Crystal  Space group  Case  Theory  Remark  Result
ZnSnBi2  I-42d  (110) surface, 6.9 Å film  SG4  doubtful: it includes the strain energy of another functional's geometry  surface energy σ 0.38 J/m^2
In7GaSb8  Pmm2  neutral H interstitial, 32-atom cell, from the pure elements  DFT (PBEsol)  doubtful  formation energy 0.97 eV
Co₃Ga₂Al  #123  neutral Co-site vacancy (V_Co) (next to 4 Al and 4 Ga), 24-atom simulation cell, with respect to the elemental phases  DFT (r2SCAN)  doubtful: it includes the strain energy of another functional's geometry  formation energy 0.38 eV
Sr₂RhGa₆  #164  -  DFT (PBEsol)  without LO-TO splitting  highest optical phonon frequency at Γ 209 cm^-1